Computed values

a-GaZnO (Ga:Zn = 2:1), Ga atom (bonded to 4 O at 1.88 to 1.94 Å), quenched structure 3, no defects; HSE06 on r²SCAN geometries (remark: such values missed their lab check; a learned potential made the glass); nuclear quadrupole coupling constant C_Q of ⁷¹Ga: 21.6 MHz
a-GaZnO (Ga:Zn = 5:1), Ga atom (bonded to 5 O; 4.00 Å from the defect) at an O vacancy (charge 0; the missing O was bonded to 3 Ga; nearest metals Ga at 1.5 Å, Ga at 1.6 Å, Ga at 2.1 Å, Ga at 3.6 Å and Ga at 3.7 Å); HSE06 on r²SCAN geometries (remark: such values missed their lab check; a learned potential made the glass); nuclear quadrupole coupling constant C_Q of ⁷¹Ga: 13.1 MHz
glassy Ga$_{2}$O$_{3}$, Ga atom (bonded to 4 O; 3.95 Å from the defect) at an O vacancy (charge 0; the missing O was bonded to 2 Ga; nearest metals Ga at 1.4 Å, Ga at 1.6 Å, Ga at 2.7 Å, Ga at 3.6 Å and Ga at 3.6 Å); HSE06 on r²SCAN geometries (remark: such values missed their lab check; a learned potential made the glass); nuclear quadrupole coupling constant C_Q of ⁷¹Ga: -17.2 MHz
amorphous In-Ga oxide (In:Ga = 1:5), Ga atom (bonded to 4 O; 3.39 Å from the defect) at interstitial H (charge -1; as a hydroxyl; nearest metals Ga at 2.5 Å, Ga at 2.6 Å, Ga at 2.8 Å, Ga at 3.0 Å and Ga at 3.2 Å); r²SCAN (remark: such values missed their lab check; a learned potential made the glass; metals trap two of the electrons, and in HSE06 such forms are almost never as stable as charge +1; includes a lasting rearrangement of the glass); nuclear quadrupole coupling constant C_Q of ⁷¹Ga: -15.3 MHz; quadrupole asymmetry parameter η: 0.20